First-principles data

1. cubic diamond (C), substitutional Er atom, charge +1: DFT (r2SCAN) (remark: rough, as its electronic state depends on the k-points; its structure depends on the supercell's size) displacement of Er from the lattice site 0.40 Å